Q: What does scalar-relativistic r2SCAN give for a single gas-phase pair of neutral Rh and La atoms (b = 0 trajectory on the lowest electronic state found, as a function of relative translational energy) (remark: not checked against measurements)?
A: The distance of closest approach (at 300 eV) is 0.966 Å, the distance of closest approach (at 1000 eV) is 0.718 Å and the distance of closest approach (at 3000 eV) is 0.521 Å.

Q: What does ωB97X-D3(BJ) give for gaseous MoCp(CO)2(NO)⁺ (doublet, cation of: dicarbonyl(cyclopentadienyl)(nitrosyl)molybdenum)?
A: The Hirshfeld spin population on each carbonyl ligand is 0.14 and the Hirshfeld spin population on the nitrosyl ligand is -0.21.

Q: What does HSE06 give for O vacancy near the amorphous Al2O3/amorphous InGa3Zn2O8 interface (0.3 Å into the amorphous InGa3Zn2O8 from interface 1, total charge 0, reaction: the O vacancy + H2 → 2 H on its cations) (remark: one path at one site in one model; not checked against measurements)?
A: The energy of the initial state relative to the neutral site alone and H2 in the gas is 0.47 eV and the energy of the transition state relative to the neutral site alone and H2 in the gas is 1.88 eV.

Q: What does HSE06-D3//r2SCAN+rVV10 give for ClF3 adsorbed on the clean m-HfO2(-111) surface (coverage 0.76 × 10¹⁴ cm⁻², molecular state) (remark: not checked against measurements; at best metastable, as a reacted form is lower in r2SCAN+rVV10)?
A: The adsorption energy (negative if bound) is -1.47 eV.

Task: estimate the LAK + Landauer transport result for the symmetric tilt boundary on the (30-32) plane of hcp titanium, rotation axis [1-210] (remark: the same calculation in r2SCAN missed its lab check; may depend on the cell's size).
Answer: specific resistance 2.33 fΩ m², mean electron reflection probability 57.8 % and Landauer conductance per area 0.2480 ×10¹⁵ S/m²

Task: estimate the PBE0-D3(BJ)//ωB97X-D3(BJ) result for gas-phase negative ion formation via e⁻ + IrOCl → IrCl⁻ + O (remark: not checked against measurements; a ground state's spin is unsure).
Answer: thermochemical threshold energy at 0 K 3.23 eV

Task: estimate the rev-vdW-DF2 result for the elementary step CH3NHCCH2* + * → CH2CNHCH2* + H* on Rh(111) (remark: this method missed its lab check).
Answer: activation barrier from the adsorbed reactant 0.71 eV

Q: What does scalar-relativistic r2SCAN give for a single gas-phase pair of neutral Nb and Sn atoms (lowest-energy state found, with respect to the isolated atoms) (remark: not checked against measurements)?
A: The interaction energy (0.35 Å apart) is 8166.7 eV, the interaction energy (0.4 Å apart) is 5602.9 eV, the interaction energy (0.45 Å apart) is 3995.8 eV, the interaction energy (0.5 Å apart) is 2956.0 eV, the interaction energy (0.6 Å apart) is 1705.7 eV and the interaction energy (0.7 Å apart) is 1003.1 eV.

Q: What does r2SCAN give for polar o-ZrO2 with 6.25% of the cations replaced by Ti ((111) thin film, in-plane biaxial strain +1%, one Zr30Ti2O64 quasirandom supercell, homogeneous ferroelectric switching with the path passing through the tetragonal polymorph) (remark: not checked against measurements)?
A: The switching barrier is 36.1 meV per formula unit, the energy of the reversed state relative to the start, with the dopants left in place is 6.4 meV per formula unit and the spontaneous polarization (half the charge switched along c) is 45.6 μC/cm².

Task: estimate the LC-ωPBE-D3(BJ)/SMD//B3LYP-D4 with no outer waters result for the aqueous conversion of [Cu(C2H7NO)(H2O)4]²⁺ (octahedral, doublet, ligand bound by 1 alcohol OH and 1 amine N, protonated at coordinated alcohol O) to [Cu(C2H7NO)(H2O)4]²⁺ (square pyramidal, doublet, ligand bound by 1 amine N, protonated at alcohol O) (ligand, in any protonation state: ethanolamine) (remark: not checked against measurements).
Answer: standard Gibbs energy change at 25 °C 28.3 kJ/mol

Task: estimate the PBE0-D3(BJ) result for gaseous BMe2(CH2Ph).
Answer: shortest B-C distance (centre to ligand) 1.562 Å, longest B-C distance (centre to ligand) 1.581 Å, intrinsic atomic orbital charge on the central B 0.40 e and Bader charge on the central B 2.00 e

Q: What does HSE06 (partly with r2SCAN force constants) + T-matrix and Boltzmann transport give for substitutional sodium on the aluminum site in sapphire (Al2O3) (q = -2, n_def = 1 × 10²⁰ cm⁻³, no scattering by free carriers) (remark: the same calculation in r2SCAN missed its lab check on dopants that give free carriers; the defect's scattering is probably a little low)?
A: The lattice thermal conductivity at 300 K (perpendicular to c) is 31.9 W/(m K) and the lattice thermal conductivity at 300 K (along c) is 33.0 W/(m K).

Task: estimate the PBEsol + non-self-consistent spin-orbit coupling on rescaled r2SCAN geometries result for a free-standing 0.65 nm diameter [100] nanowire of Nb [Im-3m] (6 atoms per repeat) (remark: functionals differ widely on its moments; its moments gain little, and may vanish with more k-points).
Answer: density of states at the Fermi level 0.727 states/(eV atom)

Q: What does PBEsol give for LaZnGa [P63/mmc, #194] (crystal structure from r2SCAN)?
A: The ballistic conductance per area (across the (0001) plane) is 0.171 ×10¹⁵ S/m², the ballistic conductance per area (across the (10-10) plane) is 0.274 ×10¹⁵ S/m², the ballistic conductance per area (across the (11-20) plane) is 0.283 ×10¹⁵ S/m² and the ballistic conductance per area (across the (10-11) plane) is 0.267 ×10¹⁵ S/m².

Task: estimate the transition-state theory on optB88-vdW//r2SCAN+rVV10 result for bis(cyclopentadienyl)cobalt adsorbed on a full inhibitor layer of acetic acid (bound by AcOH + OH* → C2H3O2* + H2O; 3.4 per nm²) on amorphous SiO2 with 4.1 OH per nm² (1.45 nm² cell) (remark: not checked against measurements; one patch of a glass that a learned potential made; the slab has a lower form; with estimated vibrations).
Answer: Arrhenius activation energy of molecular desorption (250 °C) 0.69 eV, log10 of the rate constant of molecular desorption in s⁻¹ (150 °C) 8.0, log10 of the rate constant of molecular desorption in s⁻¹ (250 °C) 9.5 and log10 of the rate constant of molecular desorption in s⁻¹ (350 °C) 10.6

Task: estimate the B2GP-PLYP-D3(BJ)//ωB97X-D3(BJ) result for the gas-phase dissociative ionization e⁻ + BCl2I → BClI⁺ + Cl + 2 e⁻ (remark: not checked against measurements).
Answer: thermochemical threshold energy at 0 K 11.90 eV

Task: estimate the B3LYP-D4/C-PCM with no outer waters result for RuF2(H2O)4⁺ (aq) (octahedral structure, 2S + 1 = 2).
Answer: highest harmonic wavenumber 3792 cm-1

Q: What does RPBE//rev-vdW-DF2 give for Al(CH2CHCH2)(N(CH3)2)(a) → Al(CH2CHCH2)(a) + N(CH3)2(a) on mixed Al/Ni-terminated NiAl (110) (remark: this method puts whole depositions too far uphill)?
A: The reaction energy (each species adsorbed separately) is 0.71 eV.

Q: What does r2SCAN give for Li on Si's site in diamond cubic Si [Fd-3m] (charge -1, 2 unpaired electrons) (remark: rough, as its electronic state depends on the k-points; rough, as an atom is too loosely held to be harmonic)?
A: The on-site force constant of Li (softest direction) is 3.2 eV/Å², the on-site force constant of Li (intermediate direction) is 3.2 eV/Å² and the on-site force constant of Li (stiffest direction) is 6.0 eV/Å².

Task: estimate the HSE06 on r2SCAN geometries result for the coherent twin boundary on (111) in InSb [F-43m] (a rotation twin, under 3% compressive strain along the plane's normal, counting the work against that constant stress).
Answer: step in an electron's potential energy across the fault (going towards the cation face) 0.003 eV

Q: What does ωB97M-V/SMD//B3LYP-D4 give for aqueous Al-O scission with HCl as the etching species (Al(OH)F(H2O)-OAl(OH)2(H2O) cluster for Al2O3) (microsolvated by 3 additional H2O, c(preassociated etchant) = 1 mol/L, entering ligand first adds to the metal center) (remark: this method missed its lab check; the change with temperature is unreliable; the metal has fewer neighbors than in many solids, so may react far more easily than its film; the metal may hold too few waters; ωB97M-V's barriers on metals are below measured ones; forms with a further bridge, which can be much lower, were left out)?
A: The Gibbs energy barrier at 80 °C (largest rise from the reactants or any minimum reached first) is 74.7 kJ/mol and the log10 of the Eyring rate per bond in s⁻¹ (80 °C, 1 mol/L of preassociated etchant) is 1.8.

Task: estimate the DD-RSH-CAM result for substitutional gadolinium on the hafnium site in HfZrO4 [P-1, #2] (atomically ordered alloy) (remark: this charge state isn't settled).
Answer: distance from the Gd atom to its nearest neighbour, O (charge +1) 2.20 Å, displacement of the Gd atom from the lattice site (charge +1) 0.18 Å, distance from the Gd atom to its nearest neighbour, O (charge -1) 2.21 Å and displacement of the Gd atom from the lattice site (charge -1) 0.06 Å

Q: What does HISS give for O vacancy near the amorphous HfO2/amorphous InGaZnO4 interface (interface 2, depth 0.7 Å into a-HfO2, CN(Hf) = 2, CN(Zn) = 1) (remark: one site in one model; shallow levels aren't counted; a lower structure may be missing)?
A: The stable charge across the gap of amorphous InGaZnO4 is 2 e.

Q: What does unimolecular rate theory on CCSD(T)//PBE0-D3(BJ) give for gaseous BH2Br (10 Pa partial pressure, N2 buffer gas at 100 Pa) (remark: the same calculation in ωB97M-V missed its lab check on main-group rates)?
A: The log10 of the total one-step unimolecular decomposition rate in s⁻¹ (100 °C) is -40.7, the log10 of the total one-step unimolecular decomposition rate in s⁻¹ (200 °C) is -29.7, the log10 of the total one-step unimolecular decomposition rate in s⁻¹ (300 °C) is -22.6 and the log10 of the total one-step unimolecular decomposition rate in s⁻¹ (400 °C) is -17.6.